Calculations on O_N (site 2 of 2) in CdSiN2 (Pna21) (1/16 substitution) with TASK yield a calculated widest gap near the Fermi level of 2.215 eV and a calculated gap between filled and empty levels of 0.000 eV. Calculations on a (100) slab of MgCdS2 (Pna21) (3.5 Å slab) with DFT-PBEsol yield an electron affinity of 3.32 eV. Calculations on TaSn2S3Se3 (Cm) with MS2 (remark: doubtful: it includes the strain energy of another functional's geometry) yield a formation energy of -0.56 eV per atom. Calculations on Cl_B in alpha-MoB2 (P6/mmm) (1/16 substitution) with DFT-r2SCAN yield a substitution energy of 4.54 eV. With PET-OMat-S (machine-learned potential), we obtain for Ga_Sn (site 2 of 3) in Mg4Pd2Sn5 (P2/m) (1/15 substitution) a substitution energy of 0.12 eV. Calculations on B1 CaPo with DFT-HSE06 (remark: doubtful: the differences between the cells may be largely numerical noise or rounding) yield an elastic constant C11 of 76.95 GPa and an elastic constant C12 of 11.43 GPa. With SOGGA, we obtain for S_Se in a sheet of CoSe (1/18 substitution) a work function of 4.35 eV. Calculations on NiTe2V2O10 (P-1) with DFT-PBEsol yield a lattice constant a of 4.721 Å, a lattice constant b of 6.288 Å and a lattice constant c of 6.418 Å. Calculations on v_H× in KCuH2 (I-42d) (32-atom supercell, referenced to the pure elements) with AM05 (remark: doubtful: it includes the strain energy of another functional's geometry) yield a formation energy of 1.54 eV. With DFT-PBEsol, we obtain for the (11-20) surface of Be2Hf (P6/mmm) (5.7 Å film) a work function of 4.35 eV. With DFT-PBEsol, we obtain for a (110) slab of ScPdIn2 (C2/m) (4.5 Å slab) a calculated band gap of 0.00 eV. Calculations on Se_S (next to 3 Re) in Re3SnS4Te4 (R3m) (1/16 substitution) with r2SCAN+D3(BJ) (remark: doubtful: it includes the strain energy of another functional's geometry) yield a substitution energy of 0.44 eV.